{"formula": "VMo3Se3Te5", "sg": "P3m1", "case": "neutral vacant Se site (Va_Se) (site 1 of 3), 36-atom cell", "xc": "LDA", "electronic DOS in a window of about ±0.4 eV centered on the Fermi energy [states/eV per atom]": 0.213, "degree of spin polarisation around EF [%]": 24.72, "net μ_spin per cell [Bohr magnetons]": 4.366, "largest local magnetic moment (spin contribution) [Bohr magnetons]": 1.824}
{"formula": "Zn2Ag2La", "sg": "I4/mmm", "case": "(100) surface plane, 4.3 Å film", "xc": "r2SCAN", "electronic DOS in a window of about ±0.2 eV centered on the Fermi energy [states/eV per atom]": 0.844}
{"formula": "Ag3Cu3La2Sr", "sg": "P-62m", "xc": "PET-OMAD-S (machine-learned potential)", "remark": "doubtful: it relaxed to a cell whose proportions differ from the given one's by over 8%", "K0 [GPa]": 54}
{"formula": "BiHgCsF6", "sg": "P312", "case": "neutral vacant F site (VF), 27-atom cell", "xc": "r2SCAN", "remark": "doubtful: the result may have an error that comes from the set-up or the analysis", "largest local magnetic moment (spin contribution) [Bohr magnetons]": 0.211}
{"formula": "GdSr2O4", "sg": "Pbam", "case": "(100) surface plane, 12.2 Å film", "xc": "HISS", "magnetization M [μB per atom]": 0.9}
{"formula": "CdHfF6", "case": "(001) film, about 8 Å thick", "xc": "LDA", "electron affinity [eV]": 5.0}
{"formula": "HgBa2PSb", "sg": "P21/m", "xc": "LDA", "remark": "doubtful: it includes the strain energy of another functional's geometry", "ΔEf [eV/atom]": -0.9}
{"formula": "Cr3Si-type AlMo3", "case": "substitutional Zn on the Al site (ZnAl), 1 in 8", "xc": "PET-MAD-S 1.6 (machine-learned potential)", "ΔE_sub [eV]": 1.0}
{"formula": "Sc5PS4", "sg": "Immm", "xc": "r2SCAN", "cell volume per atom [Å³/atom]": 18}
{"formula": "PdTb2BaO5", "sg": "P4/mbm", "xc": "HSE06", "largest local magnetic moment (spin contribution) [Bohr magnetons]": 5.883}
{"formula": "LaY4Al2", "case": "(11-20) film, about 8 Å thick (on the ordered crystal's own axes), with Cd for the outermost Al", "xc": "HSE06", "calculated VBM–CBM gap [eV]": 0.0}
{"formula": "Al3Ni2PdHf3", "sg": "P-62m", "case": "(10-10) surface plane, 12.0 Å film", "xc": "PBEsol", "surface energy σ [J/m^2]": 2.4}